Simulation summary

## orthorhombic SiS$_{2}$(010) covered by cubic AlP(110)
r²SCAN+rVV10 with HSE06 band edges results
valence band discontinuity ΔE$_{v}$ (positive if higher in AlP): 0.755 eV
conduction band discontinuity ΔE$_{c}$ (positive if higher in AlP): -0.856 eV

## F-43m ZnSe(110) on P21/c La2Si2O7(011)
r²SCAN+rVV10 with HSE06 band edges results
valence band discontinuity ΔE$_{v}$ (positive if higher in ZnSe): 1.76 eV
conduction band discontinuity ΔE$_{c}$ (positive if higher in ZnSe): -2.85 eV

## γ-AgI(110) covered by cubic ZnSe(110)
r²SCAN+rVV10 with HSE06 band edges results
valence band discontinuity ΔE$_{v}$ (positive if higher in ZnSe): -0.392 eV
conduction band discontinuity ΔE$_{c}$ (positive if higher in ZnSe): -0.326 eV

## chalcopyrite CuBS$_{2}$(101) covered by cubic SrO(100)
r²SCAN+rVV10 with HSE06 band edges results
valence band discontinuity ΔE$_{v}$ (positive if higher in SrO): -1.02 eV
conduction band discontinuity ΔE$_{c}$ (positive if higher in SrO): 1.02 eV

## cation-ordered rock-salt Li$_{3}$NbO$_{4}$(100) covered by cubic LiCl(100)
r²SCAN+rVV10 with HSE06 band edges results
valence band discontinuity ΔE$_{v}$ (positive if higher in LiCl): -0.0960 eV
conduction band discontinuity ΔE$_{c}$ (positive if higher in LiCl): 2.31 eV

## rhombohedral NaRhO$_{2}$(10$\bar{1}$4) covered by hexagonal BeO(10$\bar{1}$0), coincidence cell 3
r²SCAN+rVV10 with HSE06 band edges results
valence band discontinuity ΔE$_{v}$ (positive if higher in BeO): -2.79 eV
conduction band discontinuity ΔE$_{c}$ (positive if higher in BeO): 3.55 eV

## rock-salt TmN(100) covered by cubic KBr(100), coincidence cell 2
r²SCAN+rVV10 with HSE06 band edges results
remark: 4f levels left out
valence band discontinuity ΔE$_{v}$ (positive if higher in KBr): -2.99 eV
conduction band discontinuity ΔE$_{c}$ (positive if higher in KBr): 1.59 eV

## tetragonal CuAlS$_{2}$(110) covered by hexagonal CdS(11$\bar{2}$0)
r²SCAN+rVV10 with HSE06 band edges results
valence band discontinuity ΔE$_{v}$ (positive if higher in CdS): -0.833 eV
conduction band discontinuity ΔE$_{c}$ (positive if higher in CdS): -1.78 eV

## rhombohedral Ca$_{2}$PI(10$\bar{1}$4) covered by cubic KCl(100)
r²SCAN+rVV10 with HSE06 band edges results
valence band discontinuity ΔE$_{v}$ (positive if higher in KCl): -4.20 eV
conduction band discontinuity ΔE$_{c}$ (positive if higher in KCl): 0.0716 eV

## monoclinic MgWO$_{4}$(010) covered by monoclinic ZnWO$_{4}$(010)
r²SCAN+rVV10 with HSE06 band edges results
valence band discontinuity ΔE$_{v}$ (positive if higher in ZnWO$_{4}$): 0.0487 eV
conduction band discontinuity ΔE$_{c}$ (positive if higher in ZnWO$_{4}$): -0.417 eV

## tetragonal PdSe(001) covered by cubic Ar(100)
r²SCAN+rVV10 with HSE06 band edges results
valence band discontinuity ΔE$_{v}$ (positive if higher in Ar): -5.71 eV
conduction band discontinuity ΔE$_{c}$ (positive if higher in Ar): 3.80 eV

## tetragonal LuVO$_{4}$(100) covered by tetragonal SnO$_{2}$(110)
r²SCAN+rVV10 with HSE06 band edges results
valence band discontinuity ΔE$_{v}$ (positive if higher in SnO$_{2}$): 0.311 eV
conduction band discontinuity ΔE$_{c}$ (positive if higher in SnO$_{2}$): -1.26 eV